Simulation summary

When LaLiS$_{2}$ (space group R$\bar{3}$m) is calculated with PBEsol, the θ$_{D}$^el is 285.4 K.